First-principles data

We ran r²SCAN+U on Mo2O3 (space group R-3c) (at 300 K) and found that its median phonon mean free path for heat conduction is 100 nm, its median heat-carrier speed is 3.7 km s⁻¹ and its median lifetime of heat-carrying phonons is 27 ps.

When ZnIn2CrO6 (space group P1) is calculated with r²SCAN+U, the one-dimensional rms displacement of Zn atoms at 0 K is 0.043 angstrom, the one-dimensional rms displacement of In atoms at 0 K is 0.033 angstrom, the one-dimensional rms displacement of Cr atoms at 0 K is 0.037 angstrom and the one-dimensional rms displacement of O atoms at 0 K is 0.054 angstrom.

We ran r²SCAN+U on BiMnO(PO$_{4}$) (space group P2$_{1}$/c) and found that its root mean square displacement (RMSD) of P along the crystallographic a axis at 298 K is 0.083 angstrom, its root-mean-square displacement of phosphorus atoms along b at 298 K is 0.069 angstrom, its √⟨u_c²⟩ of P at 298 K is 0.073 angstrom, its root mean square displacement (RMSD) of O along the crystallographic a axis at 298 K is 0.105 angstrom, its root-mean-square displacement of oxygen atoms along b at 298 K is 0.099 angstrom and its √⟨u_c²⟩ of O at 298 K is 0.102 angstrom.

When SrLaAuTe$_{3}$ (space group Pnma) is calculated with r²SCAN+rVV10, the one-dimensional rms displacement of Sr atoms at 298 K is 0.131 angstrom, the one-dimensional rms displacement of La atoms at 298 K is 0.106 angstrom, the one-dimensional rms displacement of Au atoms at 298 K is 0.176 angstrom and the one-dimensional rms displacement of Te atoms at 298 K is 0.114 angstrom.